Within transition-state theory on HSE06-D3(BJ)//r2SCAN+rVV10, the reaction RuCp2 → Ru(C5H5)* + C5H5* (opening one of the surface's Si-O bonds; RuCp2 = bis(cyclopentadienyl)ruthenium) on fluorine-functionalized amorphous SiO2 at a coverage of 4.1 F/nm² (cell footprint 1.45 nm², gas pressure set to 10 Pa) (remark: r2SCAN+rVV10 missed its lab check on sticking probabilities; one patch of a glass that a learned potential made; the slab has a lower form) is found to have a Arrhenius activation energy of the reaction from the adsorbed state (250 °C) of 3.48 eV, a log10 of the rate constant of the reaction from the adsorbed state in s⁻¹ (250 °C) of -21.0, a log10 of the reverse rate constant in s⁻¹ (250 °C) of 11.2 and a log10 of the forward rate per site in s⁻¹, ignoring the reverse reaction (250 °C) of -27.1.
Within transition-state theory on optB88-vdW//r2SCAN+rVV10, the reaction Hf(NMe2)4 → Hf(NMe2)3* + NMe2* (Hf(NMe2)4 = tetrakis(dimethylamido)hafnium) at a full inhibitor layer of butanethiol (bound by BuSH → C4H9S* + H*; 0.8 per nm²) on bare noncrystalline HfO2 (cell footprint 1.19 nm², gas pressure set to 10 Pa) (remark: not checked against measurements; an unconfirmed saddle; one patch of a glass that a learned potential made; with estimated vibrations) is found to have a Arrhenius activation energy of the reaction from the adsorbed state (250 °C) of 1.17 eV, a log10 of the rate constant of the reaction from the adsorbed state in s⁻¹ (250 °C) of 1.9, a log10 of the reverse rate constant in s⁻¹ (250 °C) of 9.1 and a log10 of the forward rate per site in s⁻¹, ignoring the reverse reaction (250 °C) of 1.9.
Within transition-state theory on optB88-vdW//r2SCAN+rVV10, the reaction [C7H17NO2Si]H* + Hf(NMe2)4 → [C7H17NO2Si]Hf(NMe2)3* + HNMe2 (Hf(NMe2)4 = tetrakis(dimethylamido)hafnium) at a full inhibitor layer of (3-aminopropyl)triethoxysilane (bound by APTES → SiC7H18NO2* + C2H5O*; 1.3 per nm²) on bare W(110) (1.48 nm² cell, gas at 10 Pa) (remark: not checked against measurements; its electronic state is in doubt; the reference layer relaxed to a lower form; with estimated vibrations) is found to have a Arrhenius activation energy of the reaction from the adsorbed state (250 °C) of 0.65 eV and a log10 of the rate constant of the reaction from the adsorbed state in s⁻¹ (250 °C) of 2.3.
The reaction Ru(EtCp)2 → C14H17Ru* + H* (by C-H scission; Ru(EtCp)2 = bis(ethylcyclopentadienyl)ruthenium) at a full inhibitor layer of butyltrihydroxysilane (bound by Si(nBu)(OH)3 → SiC4H11O3* + ½ H2; 5.4 per nm²) on bare Cu(111) (1.48 nm² cell, gas at 10 Pa) was studied in transition-state theory on optB88-vdW//r2SCAN+rVV10 (remark: not checked against measurements; a surface atom is drawn up, over an unknown barrier; from a constrained structure, not a true saddle; the reference layer relaxed to a lower form; with estimated vibrations), where its Arrhenius activation energy of the reaction from the adsorbed state (250 °C) equals 3.49 eV, its log10 of the rate constant of the reaction from the adsorbed state in s⁻¹ (250 °C) equals -19.8 and its log10 of the reaction probability per collision (250 °C) equals -32.4.
Within transition-state theory on rev-vdW-DF2//r2SCAN+rVV10, the reaction [C2H5S]* + Mo(CO)6 → [C2H5S]Mo(CO)5* + CO at a full inhibitor layer of diethyl sulfide (bound by Et2S → C2H5S* + C2H5*; 2.6 per nm²) on clean (110) surface of molybdenum (cell footprint 1.54 nm², gas pressure set to 10 Pa) (remark: not checked against measurements; from a constrained structure, not a true saddle; with estimated vibrations) is found to have a Arrhenius activation energy of the reaction from the adsorbed state (250 °C) of 0.98 eV, a log10 of the rate constant of the reaction from the adsorbed state in s⁻¹ (250 °C) of -0.5, a log10 of the reverse rate constant in s⁻¹ (250 °C) of 9.6 and a log10 of the reaction probability per collision (250 °C) of -13.3.
Within transition-state theory on optB88-vdW//r2SCAN+rVV10, the reaction Ru(EtCp)(NC4H4) → C11H12NRu* + H* (by C-H scission, on the surface's metal atoms; Ru(EtCp)(NC4H4) = (ethylcyclopentadienyl)(pyrrolyl)ruthenium) at a full inhibitor layer of aniline (bound by aniline → C6H6N* + ½ H2; 4.5 per nm²) on pristine (100) surface of TiN (cell footprint 1.78 nm², gas pressure set to 10 Pa) (remark: not checked against measurements; from a constrained structure, not a true saddle; its electronic state is in doubt; the inhibitors move aside, over an unknown barrier; with estimated vibrations) is found to have a Arrhenius activation energy of the reaction from the adsorbed state (250 °C) of 4.63 eV and a log10 of the rate constant of the reaction from the adsorbed state in s⁻¹ (250 °C) of -31.5.
Within transition-state theory on rev-vdW-DF2//r2SCAN+rVV10, the reaction HfCl4 → HfCl3* + Cl* at a full inhibitor layer of 3-hexyne (bound by hexyne → C6H9* + ½ H2; 3.2 per nm²), less one molecule per cell, on bare Ru(0001) (1.57 nm² cell, gas at 10 Pa) (remark: not checked against measurements; from a constrained structure, not a true saddle; the top may be a constrained point on the way into the layer; with estimated vibrations) is found to have a Arrhenius activation energy of the reaction from the adsorbed state (250 °C) of 0.35 eV and a log10 of the forward rate per site in s⁻¹, ignoring the reverse reaction (250 °C) of -1.0.
Within transition-state theory on r2SCAN+rVV10, the reaction [C8H19O3P]* + Mo(CO)6 → [C8H19O3P]Mo(CO)5* + CO at a full inhibitor layer of octylphosphonic acid (bound by OctPO3H2 → OctPO3H2*; 4.5 per nm²) on amorphous Al2O3 with 7.2 OH per 100 Å² of surface (cell footprint 1.11 nm², gas pressure set to 10 Pa) (remark: not checked against measurements; from a constrained structure, not a true saddle; one patch of a glass that a learned potential made; the reference layer relaxed to a lower form; the slab has a lower form; with estimated vibrations) is found to have a Arrhenius activation energy of the reaction from the adsorbed state (250 °C) of 4.97 eV, a log10 of the prefactor of the reaction from the adsorbed state in s⁻¹ (250 °C) of 12.3, a log10 of the rate constant of the reaction from the adsorbed state in s⁻¹ (250 °C) of -35.6 and a log10 of the reaction probability per collision (250 °C) of -48.1.
The reaction Co(C5H5)* + H2 → CoH(C5H5)* + H* (with that H on an atom that held the fragment) on amorphous Si3N4 with 4.3 NH2 and 4.3 NH per nm², carrying the product of N-H* + CoCp2 → N-Co(C5H5)* + CpH (cell footprint 1.16 nm², gas pressure set to 10 Pa) was studied in transition-state theory on ωB97M-V//r2SCAN+rVV10 (remark: not checked against measurements; a bond of the adsorbed molecule is much longer than in the gas; includes a rearrangement of the surface; its edge-sharing tetrahedra may be unusually reactive; one patch of a glass that a learned potential made; the precursor's own reaction is doubtful; the reference surface relaxed to a lower form; the slab has a lower form), where its Arrhenius activation energy of the reaction from the adsorbed state (250 °C) equals 0.68 eV, its log10 of the rate constant of the reaction from the adsorbed state in s⁻¹ (250 °C) equals 6.7 and its log10 of the forward rate per site in s⁻¹, ignoring the reverse reaction (250 °C) equals -2.2.